Relaxed structures from a DFT study of Si on C's site near the interface of nitrided SiO2 on the polar faces of 4H-SiC

They can include metastable forms and reference structures, such as a clean host or a free molecule. Learned potentials proposed many of the starting structures, and made any amorphous part.

A periodic cell (C82H3N13O62Si123, charge +2), relaxed in r2SCAN:
283
Lattice="11.0972 0 0 -0.4268 11.089 0 -0.4669 -0.38 26.8402" pbc="T T T"
C 7.988 0.706 0.52
C 2.028 2.05 0.683
C 10.153 2.917 0.729
C 6.348 6.512 0.705
C 3.287 7.283 0.671
C 0.211 7.944 0.66
C 1.214 5.054 0.844
N 8.384 8.808 0.827
N 5.007 1.371 0.909
N 7.094 3.598 0.921
N 4.174 4.273 0.924
N 5.41 9.565 0.85
N 2.454 10.244 0.931
N 10.553 10.968 0.871
N 9.257 5.819 0.959
Si 5.032 7.849 1.241
Si 7.108 10.017 1.211
Si 1.582 0.321 1.325
Si 9.737 1.129 1.26
Si 6.683 1.895 1.314
Si 3.75 2.577 1.322
Si 8.801 4.108 1.32
Si 5.825 4.764 1.345
Si 8.065 7.098 1.308
Si 1.997 8.546 1.307
Si 10.055 9.293 1.253
Si 4.141 10.752 1.336
Si 0.77 3.321 1.381
Si 2.94 5.512 1.394
Si -0.156 6.246 1.432
C 1.58 0.375 3.228
C 9.692 1.128 3.184
C 6.71 1.858 3.227
C 3.709 2.585 3.233
C 8.868 4.048 3.188
C 5.824 4.811 3.219
C 7.999 7.096 3.186
C 5.001 7.768 3.18
C 1.995 8.493 3.216
C 10.132 9.243 3.183
C 7.134 10.033 3.161
C 4.144 10.729 3.236
C 0.75 3.325 3.264
C 2.881 5.558 3.275
C -0.123 6.284 3.301
Si 7.579 5.323 3.608
Si 8.415 2.343 3.837
Si 6.705 8.304 3.821
Si 3.714 9.001 3.844
Si 0.727 9.74 3.85
Si 8.843 10.485 3.814
Si 6.277 0.138 3.854
Si 3.285 0.862 3.868
Si 0.305 1.598 3.855
Si 5.415 3.083 3.866
Si 2.455 3.824 3.884
Si 10.553 4.551 3.87
Si 4.583 6.058 3.871
Si 1.591 6.785 3.886
Si 9.695 7.551 3.872
C 8.842 10.473 5.737
C 6.268 0.146 5.768
C 3.277 0.851 5.773
C 0.304 1.601 5.763
C 8.415 2.305 5.758
C 5.369 3.036 5.773
C 2.45 3.827 5.782
C 10.577 4.563 5.776
Si 7.528 5.352 5.783
C 4.542 6.067 5.778
C 1.577 6.793 5.787
C 9.738 7.598 5.777
C 6.685 8.332 5.753
C 3.716 8.995 5.762
C 0.746 9.747 5.759
Si 1.59 0.359 6.395
Si 9.719 1.067 6.393
Si 6.69 1.849 6.418
Si 3.692 2.551 6.413
Si 0.772 3.305 6.407
Si 2.842 5.56 6.418
Si -0.126 6.317 6.413
Si 4.998 7.782 6.418
Si 2.014 8.513 6.417
Si 10.161 9.291 6.412
Si 7.127 10.034 6.406
Si 4.139 10.719 6.407
Si 9.042 3.863 6.507
Si 5.606 4.711 6.544
Si 8.065 7.301 6.535
C 1.578 0.37 8.278
C 9.685 1.109 8.274
C 6.696 1.87 8.305
C 3.717 2.603 8.295
C 0.731 3.342 8.287
C 8.822 4.092 8.322
C 2.865 5.564 8.299
C -0.142 6.317 8.288
C 4.99 7.781 8.31
C 2.002 8.516 8.318
C 10.119 9.275 8.311
C 7.124 10.009 8.305
C 4.134 10.73 8.307
C 5.795 4.812 8.389
C 7.987 7.1 8.39
Si 2.032 2.071 8.907
Si 10.121 2.811 8.908
Si 1.155 5.105 8.907
Si -0.11 -0.104 8.956
Si 7.977 0.637 8.951
Si 4.986 1.364 8.953
Si 7.105 3.584 8.972
Si 4.101 4.319 9.01
Si 9.273 5.832 8.967
Si 6.259 6.561 8.973
Si 3.282 7.285 8.969
Si 0.292 8.034 8.966
Si 8.418 8.816 9.001
Si 5.415 9.502 8.958
Si 2.428 10.237 8.964
C 10.079 2.847 10.744
C 7.977 0.647 10.843
C 4.982 1.377 10.843
C 2.034 2.077 10.762
C 1.154 5.12 10.764
C -0.116 -0.083 10.853
C 7.129 3.607 10.852
C 4.122 4.333 10.895
C 9.263 5.814 10.856
C 6.265 6.556 10.859
C 3.271 7.279 10.872
C 0.27 8.029 10.871
C 8.411 8.808 10.873
C 5.406 9.494 10.856
C 2.415 10.24 10.872
Si 0.735 3.351 11.178
Si 1.582 0.403 11.53
Si 9.695 1.147 11.469
Si 6.687 1.883 11.471
Si 3.692 2.606 11.498
Si 8.853 4.081 11.476
Si 5.85 4.835 11.512
Si 2.831 5.557 11.524
Si -0.13 6.292 11.521
Si 7.979 7.066 11.469
Si 4.975 7.764 11.519
Si 1.976 8.507 11.509
Si 10.114 9.296 11.514
Si 7.105 10.016 11.49
Si 4.131 10.736 11.484
C 0.714 3.34 12.9
C 6.671 1.894 13.33
C 7.988 7.071 13.324
C 9.713 1.181 13.356
C 3.674 2.619 13.394
C 8.89 4.061 13.381
C 5.893 4.843 13.415
C 2.812 5.516 13.449
C 4.957 7.735 13.433
C 1.959 8.498 13.385
C 10.106 9.326 13.41
C 7.096 10.022 13.366
C 4.127 10.724 13.368
C 1.582 0.427 13.51
C -0.137 6.266 13.463
Si 0.346 1.846 13.926
Si 2.205 3.75 13.918
Si -0.386 4.399 13.936
Si 6.242 0.171 13.979
Si 3.324 0.896 14.037
Si 8.392 2.369 13.958
Si 5.411 3.14 14.022
Si 7.65 5.346 13.957
Si 9.666 7.598 13.989
Si 6.686 8.275 14.003
Si 3.673 8.996 13.953
Si 8.791 10.562 13.977
Si 4.54 5.976 14.086
Si 1.558 6.751 14.113
Si 0.711 9.754 14.103
C 0.727 3.308 15.215
H 6.695 8.269 15.482
O 8.378 2.201 15.59
O 7.948 5.466 15.562
O 3.479 8.962 15.571
O 8.544 10.752 15.604
N 6.291 0.421 15.713
O 3.629 0.977 15.655
O 4.54 5.69 15.717
N 9.493 7.793 15.691
N 5.365 3.114 15.772
N 0.732 9.441 15.84
N 1.634 6.814 15.878
Si 7.912 0.764 16.23
Si 5.047 1.475 16.326
H 0.72 3.283 16.303
Si 2.132 8.455 16.328
Si 8.985 6.333 16.461
O 10.364 5.458 16.695
Si -0.629 8.791 16.727
Si 5.005 4.508 16.763
Si 0.613 6.267 17.196
O 6.13 5.179 17.723
O 0.029 7.695 17.738
O 7.905 0.875 17.802
O 3.906 3.942 17.848
O 8.229 6.78 17.781
O 2.597 8.434 17.847
O 9.746 9.705 17.841
O 4.901 1.529 17.936
O 1.171 5.659 18.606
Si 6.877 6.351 18.55
O 5.957 7.676 18.705
O 0.297 0.65 18.834
Si 3.995 2.607 18.782
O 2.52 2.002 19.006
Si 10.015 10.481 19.233
Si 7.622 0.388 19.312
Si 2.477 8.859 19.391
O 6.036 10.337 19.353
O 2.089 10.428 19.401
Si 1.729 0.744 19.595
O 9.015 -0.221 19.814
Si 5.542 8.832 19.765
O 7.441 5.799 19.95
Si 0.694 6.37 20.031
O 3.954 8.771 20.023
O 10.155 6.21 20.113
O 1.438 7.832 20.107
O 7.409 1.742 20.163
O 4.654 2.841 20.226
O -0.373 9.796 20.558
Si 8.82 5.519 20.756
O 8.942 3.894 20.886
O 1.409 0.856 21.194
O 6.238 8.427 21.16
Si 7.936 2.71 21.362
O 1.212 5.628 21.38
Si 5.146 2.62 21.745
Si 0.213 10.649 21.831
O 6.568 3.376 21.945
O 5.431 1.067 22.139
O 8.597 6.159 22.215
O 7.585 10.428 22.157
O 8.684 1.828 22.504
Si 6.608 9.2 22.512
O 3.992 3.119 22.746
O 10.532 -0.002 22.79
O 1.273 9.873 22.787
Si 8.981 0.312 22.991
Si 1.309 5.77 22.979
O 5.309 9.802 23.256
O 2.371 6.906 23.425
Si 5.274 0.232 23.514
Si 7.739 6.62 23.478
O 7.35 8.174 23.474
O 1.83 4.366 23.562
O 6.399 5.717 23.626
O -0.083 6.139 23.709
O 3.716 0.214 23.863
Si 3.193 3.657 24.026
Si 2.042 10.335 24.14
O 8.626 0.003 24.565
O 4.598 7.319 24.709
O 6.13 0.874 24.762
O 4.207 4.678 24.774
Si 5.303 5.859 24.788
O 8.636 6.513 24.805
Si 2.998 7.514 24.771
O 2.573 9.044 24.935
O 1.513 0.106 25.119
O -0.033 2.143 25.143
O 2.671 2.522 25.062
Si 10.135 6.044 25.057
O 8.271 2.374 25.315
O 10.01 4.459 25.43
Si 7.597 0.872 25.471
Si 1.436 1.637 25.633
Si 9.757 2.894 25.745
O 2.522 6.687 26.104
O -0.279 7.133 26.101
O 6.155 5.846 26.165
H 0.79 4.684 26.593

A periodic cell (C82H3N13O62Si123, charge +3, net moment 1 μB), relaxed in r2SCAN:
283
Lattice="11.0972 0 0 -0.4268 11.089 0 -0.4669 -0.38 26.8402" pbc="T T T"
C 7.984 0.714 0.522
C 2.025 2.06 0.688
C 10.143 2.933 0.749
C 6.344 6.523 0.705
C 3.282 7.29 0.667
C 0.207 7.953 0.657
C 1.213 5.06 0.843
N 8.38 8.816 0.832
N 5.406 9.574 0.849
N 5.005 1.379 0.911
N 7.092 3.61 0.938
N 4.179 4.283 0.944
N 2.451 10.254 0.931
N 10.547 10.98 0.872
N 9.251 5.829 0.97
Si 5.024 7.861 1.232
Si 7.102 10.03 1.208
Si 1.579 0.331 1.325
Si 9.73 1.137 1.266
Si 6.679 1.896 1.317
Si 3.747 2.58 1.326
Si 8.79 4.127 1.323
Si 5.825 4.777 1.34
Si 8.061 7.112 1.297
Si 1.994 8.557 1.303
Si 10.056 9.304 1.251
Si 4.137 10.759 1.333
Si 0.77 3.33 1.387
Si 2.934 5.525 1.397
Si -0.152 6.255 1.43
C 1.578 0.381 3.228
C 9.689 1.136 3.187
C 6.708 1.864 3.228
C 3.707 2.59 3.235
C 8.857 4.069 3.229
C 5.827 4.821 3.244
C 7.997 7.107 3.192
C 4.996 7.775 3.175
C 1.993 8.499 3.213
C 10.131 9.251 3.18
C 7.132 10.042 3.157
C 4.142 10.735 3.233
C 0.748 3.331 3.268
C 2.876 5.563 3.275
C -0.123 6.29 3.3
Si 7.567 5.354 3.577
Si 8.41 2.341 3.85
Si 6.695 8.32 3.813
Si 3.709 9.009 3.841
Si 0.727 9.746 3.848
Si 8.841 10.491 3.814
Si 6.273 0.144 3.853
Si 3.282 0.866 3.868
Si 0.303 1.603 3.859
Si 5.411 3.079 3.87
Si 2.453 3.827 3.887
Si 10.563 4.559 3.883
Si 4.569 6.072 3.872
Si 1.59 6.792 3.885
Si 9.704 7.561 3.865
C 6.681 8.334 5.745
C 8.844 10.468 5.736
C 6.268 0.146 5.765
C 3.277 0.849 5.772
C 0.306 1.599 5.765
C 8.423 2.294 5.764
C 5.37 3.031 5.774
C 2.456 3.825 5.783
C 10.598 4.556 5.781
Si 7.538 5.323 5.799
C 4.528 6.07 5.776
C 1.575 6.795 5.785
C 9.742 7.594 5.77
C 3.715 8.997 5.759
C 0.747 9.746 5.757
Si 1.59 0.358 6.394
Si 9.72 1.064 6.393
Si 6.695 1.848 6.417
Si 3.691 2.548 6.411
Si 0.778 3.304 6.407
Si 2.834 5.561 6.414
Si -0.122 6.311 6.411
Si 4.992 7.783 6.414
Si 2.014 8.513 6.414
Si 10.164 9.292 6.407
Si 7.127 10.04 6.4
Si 4.138 10.719 6.404
Si 9.047 3.867 6.502
Si 5.588 4.713 6.521
Si 8.067 7.322 6.495
C 1.581 0.362 8.278
C 9.69 1.098 8.274
C 6.7 1.863 8.304
C 3.721 2.596 8.294
C 0.736 3.332 8.29
C 8.835 4.077 8.326
C 2.866 5.559 8.296
C -0.138 6.31 8.285
C 4.99 7.776 8.304
C 2.004 8.511 8.316
C 10.122 9.266 8.305
C 7.125 10.002 8.298
C 4.137 10.725 8.304
C 5.804 4.807 8.373
C 7.985 7.074 8.355
Si 7.983 0.631 8.948
Si 2.035 2.064 8.907
Si 10.124 2.804 8.909
Si 1.158 5.095 8.905
Si -0.107 -0.111 8.954
Si 4.989 1.358 8.95
Si 7.115 3.577 8.963
Si 4.103 4.312 9.001
Si 9.279 5.816 8.958
Si 6.257 6.553 8.96
Si 3.283 7.278 8.964
Si 0.296 8.025 8.963
Si 8.421 8.809 8.981
Si 5.417 9.496 8.953
Si 2.431 10.231 8.962
C 10.083 2.836 10.745
C 7.981 0.638 10.839
C 4.985 1.369 10.841
C 2.038 2.067 10.763
C 7.133 3.6 10.846
C 1.156 5.112 10.762
C 9.265 5.806 10.849
C 6.268 6.549 10.848
C -0.113 -0.093 10.851
C 4.127 4.327 10.888
C 3.274 7.272 10.868
C 0.273 8.02 10.866
C 8.412 8.794 10.857
C 5.408 9.487 10.85
C 2.417 10.233 10.87
Si 0.735 3.344 11.18
Si 1.583 0.396 11.533
Si 9.699 1.14 11.47
Si 6.689 1.878 11.469
Si 3.694 2.6 11.497
Si 8.857 4.073 11.473
Si 5.853 4.829 11.508
Si 2.831 5.55 11.522
Si -0.129 6.284 11.52
Si 7.98 7.057 11.463
Si 4.976 7.758 11.516
Si 1.977 8.501 11.507
Si 10.116 9.287 11.508
Si 7.105 10.008 11.484
Si 4.131 10.73 11.484
C 0.723 3.329 12.901
C 6.677 1.887 13.327
C 7.992 7.063 13.318
C 9.718 1.171 13.356
C 3.681 2.612 13.392
C 8.897 4.052 13.378
C 5.899 4.835 13.409
C 2.817 5.507 13.446
C 4.962 7.726 13.428
C 1.963 8.488 13.381
C 10.108 9.317 13.404
C 7.101 10.012 13.36
C 4.131 10.716 13.366
C 1.586 0.417 13.508
C -0.132 6.255 13.46
Si 0.348 1.84 13.933
Si 2.205 3.744 13.927
Si -0.382 4.391 13.945
Si 6.244 0.166 13.983
Si 3.326 0.891 14.042
Si 8.395 2.363 13.962
Si 5.414 3.136 14.029
Si 7.654 5.34 13.957
Si 9.667 7.592 13.992
Si 6.689 8.268 14.003
Si 3.674 8.99 13.955
Si 8.793 10.555 13.979
Si 4.543 5.97 14.089
Si 1.559 6.745 14.119
Si 0.711 9.746 14.106
C 0.73 3.301 15.222
H 6.697 8.262 15.482
O 8.384 2.193 15.591
O 7.951 5.46 15.559
O 3.479 8.955 15.569
O 8.544 10.744 15.603
N 6.294 0.418 15.713
O 3.633 0.973 15.655
O 4.543 5.683 15.715
N 9.492 7.788 15.69
N 5.37 3.111 15.773
N 0.732 9.432 15.838
N 1.637 6.808 15.878
Si 7.916 0.757 16.237
Si 5.05 1.472 16.333
H 0.719 3.274 16.311
Si 2.135 8.45 16.334
Si 8.987 6.327 16.464
O 10.367 5.452 16.686
Si -0.632 8.786 16.731
Si 5.009 4.506 16.77
Si 0.614 6.258 17.201
O 6.131 5.182 17.724
O 0.03 7.688 17.734
O 7.905 0.872 17.806
O 3.905 3.938 17.845
O 8.23 6.775 17.781
O 2.599 8.431 17.849
O 9.746 9.702 17.842
O 4.903 1.528 17.939
O 1.171 5.653 18.609
Si 6.878 6.353 18.556
O 5.961 7.679 18.705
O 0.297 0.645 18.833
Si 3.993 2.605 18.787
O 2.519 1.998 19.003
Si 10.015 10.478 19.237
Si 7.622 0.388 19.32
Si 2.478 8.857 19.396
O 6.033 10.34 19.357
O 2.09 10.425 19.4
Si 1.728 0.74 19.596
O 9.014 -0.226 19.817
Si 5.542 8.834 19.768
O 7.442 5.801 19.954
Si 0.695 6.368 20.035
O 3.955 8.768 20.026
O 10.156 6.21 20.115
O 1.437 7.829 20.106
O 7.412 1.743 20.168
O 4.651 2.846 20.229
O -0.372 9.793 20.561
Si 8.82 5.522 20.761
O 8.942 3.898 20.893
O 1.409 0.854 21.194
O 6.24 8.43 21.163
Si 7.936 2.715 21.367
O 1.214 5.627 21.383
Si 5.143 2.625 21.748
Si 0.212 10.649 21.833
O 6.565 3.378 21.949
O 5.423 1.07 22.142
O 8.595 6.168 22.219
O 7.575 10.439 22.166
O 8.683 1.836 22.514
Si 6.603 9.207 22.515
O 10.53 0 22.791
O 3.991 3.126 22.753
O 1.27 9.876 22.794
Si 8.981 0.319 22.993
Si 1.312 5.774 22.98
O 5.299 9.803 23.258
O 2.378 6.908 23.427
Si 5.267 0.235 23.515
Si 7.734 6.631 23.478
O 7.345 8.184 23.482
O 1.827 4.372 23.573
O 6.395 5.726 23.631
O -0.081 6.147 23.71
O 3.712 0.221 23.877
Si 3.191 3.663 24.03
Si 2.036 10.34 24.146
O 8.632 0.017 24.573
O 4.596 7.323 24.738
O 6.127 0.877 24.764
O 4.205 4.681 24.787
Si 5.3 5.863 24.792
O 8.632 6.523 24.808
Si 2.994 7.52 24.774
O 2.565 9.048 24.945
O 1.505 0.113 25.125
O 2.667 2.532 25.074
Si 10.133 6.057 25.051
O -0.045 2.152 25.167
O 8.261 2.388 25.332
O 10.003 4.475 25.444
Si 7.593 0.879 25.466
Si 1.432 1.644 25.636
Si 9.746 2.912 25.752
O 2.509 6.689 26.106
O -0.284 7.143 26.102
O 6.157 5.836 26.173
H 0.79 4.69 26.592

A periodic cell (C82H3N13O62Si123, charge +4), relaxed in r2SCAN:
283
Lattice="11.0972 0 0 -0.4268 11.089 0 -0.4669 -0.38 26.8402" pbc="T T T"
C 7.99 0.712 0.522
C 2.034 2.059 0.688
C 6.351 6.525 0.713
C 3.287 7.289 0.664
C 0.215 7.95 0.652
C 10.152 2.931 0.751
C 1.224 5.058 0.842
N 8.385 8.809 0.846
N 5.411 9.573 0.849
N 5.012 1.378 0.913
N 2.457 10.253 0.93
N 10.554 10.977 0.87
N 7.102 3.609 0.95
N 4.199 4.286 0.972
N 9.258 5.826 0.978
Si 5.027 7.863 1.23
Si 7.103 10.03 1.209
Si 1.586 0.329 1.322
Si 9.736 1.132 1.262
Si 6.685 1.888 1.317
Si 3.756 2.573 1.331
Si 8.802 4.122 1.315
Si 5.844 4.78 1.34
Si 8.067 7.108 1.296
Si 2.001 8.558 1.302
Si 10.066 9.303 1.253
Si 4.141 10.757 1.33
Si 0.782 3.327 1.384
Si 2.941 5.531 1.403
Si -0.139 6.254 1.428
C 1.583 0.379 3.225
C 9.697 1.13 3.183
C 6.714 1.862 3.229
C 3.716 2.59 3.239
C 8.87 4.062 3.236
C 8.004 7.098 3.215
C 4.999 7.775 3.174
C 1.997 8.498 3.211
C 10.137 9.249 3.179
C 7.136 10.039 3.156
C 4.146 10.735 3.232
C 0.759 3.327 3.265
C 5.849 4.823 3.288
C 2.883 5.563 3.278
C -0.116 6.288 3.299
Si 7.598 5.343 3.562
Si 8.418 2.328 3.846
Si 6.693 8.324 3.816
Si 3.71 9.011 3.841
Si 0.731 9.747 3.848
Si 8.845 10.487 3.812
Si 6.274 0.141 3.853
Si 3.285 0.864 3.869
Si 0.309 1.599 3.856
Si 5.417 3.07 3.879
Si 2.461 3.826 3.889
Si 10.582 4.556 3.879
Si 4.57 6.079 3.881
Si 1.595 6.794 3.887
Si 9.716 7.56 3.868
C 6.671 8.35 5.744
C 8.843 10.462 5.734
C 6.264 0.153 5.764
C 3.276 0.851 5.772
C 0.307 1.596 5.762
C 8.428 2.277 5.759
C 5.369 3.036 5.779
C 2.459 3.826 5.783
C 10.608 4.551 5.777
Si 7.532 5.317 5.832
C 4.512 6.077 5.781
C 1.566 6.797 5.784
C 9.735 7.591 5.77
C 3.709 9.001 5.758
C 0.743 9.745 5.755
Si 1.589 0.357 6.391
Si 9.722 1.056 6.385
Si 6.694 1.851 6.414
Si 3.69 2.548 6.412
Si 0.783 3.301 6.401
Si 2.825 5.566 6.414
Si -0.128 6.31 6.407
Si 4.984 7.791 6.413
Si 2.01 8.514 6.413
Si 10.16 9.29 6.404
Si 7.121 10.047 6.397
Si 4.136 10.721 6.403
Si 9.053 3.855 6.463
Si 5.572 4.727 6.52
Si 8.047 7.333 6.478
C 1.577 0.364 8.276
C 9.686 1.099 8.269
C 6.695 1.866 8.301
C 3.715 2.598 8.294
C 0.733 3.335 8.284
C 8.819 4.088 8.303
C 2.858 5.562 8.296
C -0.145 6.312 8.281
C 7.974 7.075 8.347
C 4.982 7.781 8.303
C 1.998 8.513 8.314
C 10.117 9.267 8.302
C 7.118 10.006 8.295
C 4.131 10.728 8.303
C 5.792 4.812 8.375
Si 7.978 0.634 8.945
Si 4.984 1.36 8.948
Si 2.029 2.064 8.905
Si 10.121 2.805 8.891
Si 1.151 5.097 8.901
Si 9.271 5.822 8.947
Si -0.111 -0.11 8.951
Si 7.105 3.581 8.956
Si 4.093 4.314 8.999
Si 6.248 6.557 8.957
Si 3.276 7.281 8.963
Si 0.29 8.027 8.96
Si 8.415 8.814 8.974
Si 5.411 9.5 8.951
Si 2.426 10.232 8.961
C 10.073 2.843 10.733
C -0.119 -0.091 10.848
C 7.974 0.64 10.835
C 4.979 1.371 10.838
C 2.031 2.07 10.762
C 7.126 3.603 10.839
C 1.149 5.115 10.759
C 9.258 5.809 10.841
C 6.261 6.552 10.846
C 5.401 9.489 10.848
C 4.12 4.328 10.886
C 3.268 7.274 10.866
C 0.267 8.022 10.863
C 8.406 8.796 10.851
C 2.411 10.235 10.868
Si 0.727 3.349 11.171
Si 1.577 0.397 11.534
Si 9.691 1.143 11.465
Si 6.682 1.88 11.466
Si 3.688 2.602 11.497
Si 8.848 4.078 11.468
Si 5.845 4.832 11.505
Si 2.824 5.555 11.519
Si -0.136 6.287 11.516
Si 7.972 7.06 11.46
Si 4.969 7.761 11.514
Si 1.97 8.503 11.505
Si 10.11 9.289 11.506
Si 7.097 10.011 11.481
Si 4.124 10.733 11.483
C 0.714 3.323 12.896
C 9.712 1.172 13.35
C 6.672 1.888 13.323
C 7.987 7.064 13.314
C 3.676 2.612 13.39
C 8.891 4.051 13.372
C 5.895 4.835 13.405
C 2.812 5.505 13.441
C 4.958 7.725 13.425
C 1.959 8.486 13.378
C 10.104 9.317 13.4
C 7.096 10.011 13.355
C 4.127 10.716 13.364
C 1.582 0.415 13.507
C -0.138 6.253 13.455
Si 0.338 1.838 13.932
Si 2.197 3.744 13.924
Si -0.392 4.393 13.945
Si 6.238 0.169 13.986
Si 3.32 0.893 14.047
Si 8.388 2.365 13.963
Si 5.408 3.138 14.034
Si 7.648 5.342 13.958
Si 9.66 7.595 13.994
Si 6.683 8.271 14.005
Si 3.667 8.992 13.957
Si 8.786 10.557 13.979
Si 4.535 5.972 14.093
Si 1.55 6.748 14.121
Si 0.704 9.745 14.111
C 0.721 3.303 15.214
H 6.694 8.263 15.482
O 8.381 2.194 15.589
O 7.951 5.459 15.555
O 3.476 8.955 15.569
O 8.541 10.746 15.6
N 6.292 0.42 15.711
O 3.631 0.974 15.656
O 4.536 5.68 15.713
N 9.488 7.788 15.689
N 5.368 3.112 15.774
N 0.73 9.426 15.837
N 1.634 6.807 15.875
Si 7.914 0.759 16.241
Si 5.048 1.473 16.339
H 0.713 3.278 16.303
Si 2.135 8.449 16.341
Si 8.985 6.324 16.466
O 10.368 5.45 16.677
Si -0.637 8.785 16.735
Si 5.008 4.507 16.778
Si 0.611 6.253 17.205
O 6.133 5.187 17.721
O 0.029 7.684 17.731
O 7.901 0.874 17.808
O 3.904 3.937 17.846
O 8.232 6.773 17.781
O 9.745 9.703 17.842
O 4.905 1.531 17.942
O 2.602 8.419 17.852
O 1.171 5.648 18.609
Si 6.879 6.355 18.562
O 5.964 7.681 18.707
O 0.297 0.644 18.834
Si 3.992 2.605 18.793
O 2.519 1.995 18.999
Si 10.015 10.478 19.241
Si 7.62 0.388 19.325
Si 2.48 8.854 19.399
O 6.031 10.341 19.358
O 2.089 10.42 19.389
Si 1.731 0.737 19.594
O 9.013 -0.227 19.817
Si 5.543 8.834 19.771
O 7.446 5.801 19.957
Si 0.699 6.363 20.039
O 3.956 8.766 20.028
O 10.161 6.206 20.119
O 1.437 7.825 20.106
O 7.412 1.743 20.171
O 4.649 2.847 20.233
O -0.371 9.791 20.562
Si 8.824 5.52 20.764
O 8.946 3.896 20.894
O 1.42 0.847 21.194
O 6.242 8.43 21.166
Si 7.938 2.715 21.369
O 1.225 5.621 21.385
Si 5.148 2.627 21.751
Si 0.217 10.646 21.833
O 6.569 3.381 21.95
O 5.425 1.072 22.146
O 8.6 6.164 22.224
O 7.583 10.437 22.168
O 8.682 1.838 22.52
Si 6.607 9.207 22.516
O 10.538 0.007 22.791
O 3.998 3.131 22.759
O 1.271 9.871 22.798
Si 8.988 0.319 22.991
Si 1.324 5.771 22.98
O 5.305 9.804 23.264
O 2.395 6.901 23.428
Si 5.269 0.235 23.516
Si 7.739 6.631 23.479
O 7.346 8.183 23.486
O 1.832 4.371 23.584
O 6.401 5.723 23.642
O -0.069 6.15 23.71
O 3.715 0.218 23.882
Si 3.199 3.663 24.035
Si 2.04 10.336 24.146
O 8.64 0.02 24.574
O 6.129 0.879 24.769
O 4.211 4.677 24.804
Si 5.306 5.858 24.8
O 8.638 6.526 24.812
O 4.604 7.32 24.767
Si 3.001 7.519 24.776
O 2.567 9.044 24.95
Si 10.14 6.06 25.044
O 1.511 0.11 25.13
O 2.678 2.533 25.084
O -0.037 2.154 25.172
O 8.263 2.392 25.341
Si 7.597 0.88 25.459
O 10.009 4.48 25.453
Si 1.442 1.642 25.632
Si 9.752 2.915 25.746
O 2.506 6.686 26.109
O -0.278 7.145 26.102
O 6.167 5.819 26.186
H 0.802 4.69 26.591
